Computed values

r²SCAN+rVV10 gives CdMnSe$_{2}$ (space group #122) a VB-edge Se(p) orbital fraction of 66 %.